formula	symmetry	method	lowest ω<sub>opt</sub>(Γ) (< 0 if imaginary) [1/cm]
AgRu<sub>5</sub>Sc<sub>6</sub>	Immm, No. 71	SevenNet-0 (machine-learned potential)	61.00